| Formula | System | Functional | Remark | SF$_{2}$ center-of-mass kinetic energy along the surface normal at 24.39 fs [eV] | SF$_{2}$ center-of-mass kinetic energy along the surface normal at 83.23 fs [eV] | SF$_{2}$ center-of-mass kinetic energy along the surface normal at 151.88 fs [eV] | SF$_{2}$ center-of-mass kinetic energy along the surface normal at 204.19 fs [eV] |
|---|---|---|---|---|---|---|---|
| one-layer MoS$_{2}$ bearing 1.4 added F atoms per nm² | recoil ejection of SF2 from the surface, kick along the outward normal to the group SF2 as a whole, which has 3 S-Mo bonds to the surface and whose S lies 1.35 Å below the highest atom, 1.40 nm² cell at 0 K, one trajectory after a recoil of 2.554 eV | r2SCAN molecular dynamics | may be off, as the trajectory didn't conserve energy well | 1.07 | 0.09 | 0.30 | 0.38 |